Ga₂O₃ with an amorphous structure, O atom (bonded to 3 Ga; 3.01 Å from the defect) (the lower in coupling of 2 such) at an O vacancy holding one H (charge -1; as H on metal; the missing O was bonded to 3 Ga; nearest metals Ga at 1.7 Å, Ga at 1.7 Å, Ga at 2.0 Å, Ga at 3.3 Å and Ga at 3.3 Å) | LAK on r2SCAN geometries (remark: such values missed their lab check; a learned potential made the glass; metals trap two of the electrons) | ¹⁷O quadrupole coupling C_Q (eQV_zz/h): 5.41 MHz
amorphous indium-zinc oxide (1:3 In:Zn), O atom (bonded to 2 In and 2 Zn; 3.09 Å from the defect) at interstitial H (charge +1; as a hydroxyl; nearest metals Zn at 2.4 Å, In at 2.5 Å, Zn at 2.5 Å, In at 2.6 Å and Zn at 3.0 Å) | HSE06 on r2SCAN geometries (remark: such values missed their lab check; a learned potential made the glass) | ¹⁷O quadrupole coupling C_Q (eQV_zz/h): 2.74 MHz